1. YNi2Sb2, (100) film, about 9 Å thick (on the ordered crystal's own axes), with Pd for the outermost Ni: HSEsol computed VBM–CBM gap 0.0 eV
2. CuHfNS [R-3m, no. 166], As dopant on a S site, substitution level 1/8: r2SCAN meta-GGA lattice parameter a 3.635 angstrom, length of lattice vector c 29.69 angstrom, mean distance between the dopant and its 4 nearest neighbours 2.360 angstrom, relative change in volume per atom 1.068 %
3. Cs2LiTlCl6 [Fm-3m, no. 225], neutral Cs vacancy, 30 atoms per supercell: GGA-PBEsol (remark: doubtful) total magnetization of the cell 0.013 μB, largest on-site spin moment 0.002 μB
4. Fe5Al8 [I-43m], Cd substituting for Al (12-fold site), 1 in 16: r2SCAN meta-GGA mean density of states in a window of roughly ±0.4 eV centred on EF 0.419 states/eV per atom, spin polarization ratio near the Fermi energy -50.25 %, total magnetization of the cell 17.29 μB, largest on-site spin moment 2.304 μB